Q: What does GW (G0W0@r2SCAN) give for MoWSe2Te2 (Cm, #8)?
A: The theoretical direct gap Eg,dir is 1.393 eV.

Q: What does HSE06 give for the (111) facet of AlY3 (Pm-3m, #221) (8.2 Å thick film)?
A: The E_vac − EF is 3.58 eV.

Q: What does OFR2 give for an antimony atom occupying a phosphorus lattice site in Ga4NPAs2 (Pmm2, #25) (1/4 substitution)?
A: The DOS within ~0.4 eV of EF is 0.039 states/eV per atom.

Q: What does SOGGA give for PdCrV2 (Ama2, #40) (remark: doubtful)?
A: The DOS within ~0.4 eV of EF is 1.267 states/eV per atom, the DOS spin polarization near EF is -5.74 %, the largest atomic spin magnetic moment is 1.200 Bohr magnetons and the ΔE_mix vs. Pm-3n Cr3Pd and Pm-3n V3Pd is -7.088 meV per atom.

Task: estimate the PBEsol result for VTiO4 (I4_1md, #109).
Answer: total magnetic moment per atom 0.17 Bohr magnetons per atom

Q: What does PBEsol give for Ti8N3O2 (C2/m, #12)?
A: The DOS within ~0.4 eV of EF is 0.649 states/eV per atom.

Q: What does r2SCAN give for the (001) facet of CuPt2 (I4/mmm, #139) (16.7 Å thick film)?
A: The E_vac − EF is 5.72 eV.

Task: estimate the SOGGA result for a neutral Sr interstitial in SrCu3Ge2 (P63/mmc) (36-atom cell).
Answer: DOS within ~0.4 eV of EF 0.383 states/eV per atom

Task: estimate the PBEsol result for Ag4SnSiS2Te4 (Cm).
Answer: ΔE_mix vs. Cmc21 Ag2SnSTe2 and Cmc21 Ag2SiSTe2 -4.859 meV per atom

Task: estimate the r2SCAN result for the (010) facet of In2Sc3Se6 (C2/m, #12) (11.5 Å thick film).
Answer: mean nearest-neighbor separation 2.682 angstrom, slab thickness between the outermost nuclei 10.25 angstrom and shortest interatomic distance 2.531 angstrom

Q: What does r2SCAN+D3(BJ) give for Sn substituting for Te (site 3 of 3) in monoclinic GaTe (C2/m) (1 in 18)?
A: The lattice parameter a is 17.34 angstrom, the b is 4.129 angstrom, the lattice parameter c is 10.37 angstrom, the average nearest-neighbor distance at the 3-coordinate dopant site is 2.665 angstrom and the per-atom volume change ΔV/V0 is -2.287 %.

Q: What does r2SCAN+SOC give for VMo2 (Cmcm)?
A: The DOS within ~0.2 eV of EF is 0.510 states/eV per atom.

Q: What does HSE06 give for the (010) facet of Ga2InAsSb2 (Cm, #8) (6.5 Å thick film)?
A: The IP is 5.04 eV.

Task: estimate the PBEsol result for a neutral vacancy on the antimony sublattice (site 3 of 5) in Ga4In3As2Sb5 (P1, #1) (28-atom supercell).
Answer: theoretical HOMO-LUMO energy gap ΔEHL 0.000 eV

Task: estimate the r2SCAN+rVV10 result for a tantalum atom occupying a lutetium lattice site in zircon-type VLuO4 (1/6 substitution) (remark: doubtful: it includes the strain energy of another functional's geometry).
Answer: substitutional energy 4.37 eV

Task: estimate the PBEsol result for a neutral vacancy on the platinum sublattice (site 3 of 3) in Sn3AuPt4La2 (P-4m2, #115) (30-atom cell, chemical potentials of the pure elements).
Answer: defect formation enthalpy ΔHf 1.39 eV

Q: What does TASK give for the (110) facet of AgKC2 (P4/mmm, #123) (9.0 Å thick film)?
A: The IP is 5.05 eV.

Q: What does r2SCAN give for the (010) facet of NiRhY3 (P2_1/m, #11) (3.9 Å thick film)?
A: The specific surface energy is 1.05 J m-2.

Q: What does r2SCAN give for the (100) surface of MnGaAl2 (I4/mmm) (7.5 Å film)?
A: The E_vac − EF is 4.57 eV.

Q: What does r2SCAN give for MgCaSi2P4 (I-4, #82) (remark: doubtful)?
A: The average electron effective mass is 0.31 m_0.

Q: What does r2SCAN give for the (110) facet of Rh4VMg3 (P4/mmm, #123) (10.8 Å thick film)?
A: The E_vac − EF is 4.32 eV.

Q: What does HLE16 give for neutral mercury on the iodine site in a sheet of GaHgTeI (36-atom supercell) (remark: doubtful)?
A: The E_vac − EF is 4.93 eV.

Q: What does HSE06 give for GaPd6Sr2 (C2/m, #12)?
A: The DOS within ~0.4 eV of EF is 0.248 states/eV per atom.

Q: What does PBEsol give for the (010) facet of TiPbO3 (C2/m, #12) (3.8 Å thick film)?
A: The specific surface energy is 0.35 J m-2.

Task: estimate the PET-MAD-S 1.6 (machine-learned potential) result for MoW9Ta2 (P-3m1, #164) (remark: without LO-TO splitting).
Answer: highest phonon wavenumber at q = 0 (without LO–TO splitting) 211 cm-1

Q: What does r2SCAN+SOC give for ScPdP (P31m) (remark: doubtful: the average over energy may be far from the value at the Fermi level itself, and can even change the other way)?
A: The DOS within ~0.4 eV of EF is 0.206 states/eV per atom.

Task: estimate the PET-MAD-S 1.6 (machine-learned potential) result for Sn8Pt3Pd (Pm-3m, #221).
Answer: bulk modulus B 79 GPa

Q: What does PBEsol give for the (010) facet of VTa2O6 (C2/m, #12) (7.4 Å thick film)?
A: The largest atomic spin magnetic moment is 2.149 Bohr magnetons.

Task: estimate the r2SCAN result for Co2Si3Ge (Pn-3m, #224).
Answer: DOS within ~0.4 eV of EF 0.317 states/eV per atom and ΔE_mix vs. Fm-3m CoSi2 and Fm-3m CoGe2 33.92 meV per atom

Q: What does HSE06 give for a hafnium atom occupying a scandium lattice site (next to 2 As, 3 P and 1 Sb) in Sc6P3As2Sb (P-1, #2) (1/18 substitution)?
A: The DOS within ~0.4 eV of EF is 0.117 states/eV per atom.

Task: estimate the HSE06 result for a neutral V vacancy (site 3 of 3) in KV5S8 (C2/m) (28-atom cell) (remark: doubtful: the average over energy may be far from the value at the Fermi level itself, and can even change the other way).
Answer: DOS within ~0.4 eV of EF 0.041 states/eV per atom and DOS spin polarization near EF 99.61 %

Task: estimate the r2SCAN result for a palladium atom occupying a niobium lattice site in IrNb (P4/mmm, #123) (1/16 substitution).
Answer: DOS within ~0.4 eV of EF 0.733 states/eV per atom